Computed values

Crystal, Symmetry, Theory, Remark, Highest hole effective mass in any crystal direction [m0]
CdZnInOF5, Cmmm, r²SCAN+rVV10, or more, 50